First-principles data

Within DFT-r2SCAN, Hf5ZrN6O3 (Cm) (remark: doubtful: it includes the strain energy of another functional's geometry) is found to have an energy of mixing ΔE_mix (reference states: Hf2N2O and Zr2N2O, both in space group Cm) of 3.126 meV/atom.